First-principles data

BaSrAsI (No. 160) was studied in DFT-r2SCAN, where its cell volume per atom equals 39.1 A^3/atom.